DFT results

formula & space group & functional & bulk modulus [GPa] \\
\hline
Ag$_{2}$MnSb$_{2}$S$_{6}$ & C2/m & r2SCAN meta-GGA & 57 \\